Computed values

Formula  Space group  Case  Theory  Remark  Result
lead iron tantalate  Amm2, no. 38  neutral O vacancy (next to 2 Ta), 30-atom supercell, referenced to the pure elements  GGA-PBEsol  not the ground state  ΔE_f 4.46 eV
MoNb7  I4/mmm, no. 139  -  HISS  -  density of states within about 0.4 eV of the Fermi energy 1.046 states/eV per atom
Hg3AsS4Cl  P63mc, no. 186  O at the Cl position, 1 in every 4 substituted  GGA-PBEsol  doubtful: it relaxed to a cell whose proportions differ from the given one's by over 8%  total spin magnetic moment of the cell 0.778 Bohr magnetons; maximum atom-resolved spin moment 0.090 Bohr magnetons
ordered Ta1.5Nb0.5CN  P-6m2, no. 187  (11-20) face, film 6.0 angstroms in thickness  HSE06  -  density of states within about 0.2 eV of the Fermi energy 0.439 states/eV per atom